DFT results

ordered SrZn1.5Cd0.5GeSi in C2 by PBEsol (remark: doubtful: the cell and its end members may not have kept one structure) → mixing energy relative to SrZn2GeSi and SrCd2GeSi in the I4mm structure 11.55 meV per atom
Zr2Ti2CN in Cmmm by PET-MAD-S 1.6 (machine-learned potential) → highest zone-center phonon frequency of the computed cell 619.5 cm-1, mixing energy relative to Zr4CN and Ti4CN in the Cmmm structure 10.72 meV per atom
BLuPtRh2 in P4/mmm by r²SCAN → formation energy per atom -0.92 eV/atom
NPSc2 in R-3m by HSE06 → DOS near EF (about ±0.2 eV) 0.103 states/eV per atom
TaTi2W5 in C2/m, biaxial ε∥ = +4.5%, (001) plane by r²SCAN (remark: without LO-TO splitting) → highest Γ-point phonon frequency 295 cm-1
Sr2RuCdO6 in C2/m by HSE06 → average volume per atom 13.4 Å3/atom
Ga4Mn in Im-3m, biaxial ε∥ = -1%, (111) plane by rVV10 → magnetic moment per atom 0.00 Bohr magnetons per atom
Pb5Si2Sn in Amm2 by r²SCAN → average volume per atom 34.9 Å3/atom
F6Mg2Sr in P-31m by vdW-DF3-opt2 (remark: doubtful) → mh* (harmonic average over directions) 5.560 m₀
CdO8S2Sr in P-3m1 by HSE06 → formation energy per atom -1.86 eV/atom
TiZr2Se3S3 in P1 by r2SCAN+D3(BJ) (remark: doubtful) → electron band mass 0.58 m₀
Ba3O4Pt in I4/mmm, biaxial ε∥ = -0.5%, (001) plane by r²SCAN → strain energy Es 0.913 meV per atom, average in-plane stress (σxx + σyy)/2 (tensile > 0) -1.608 GPa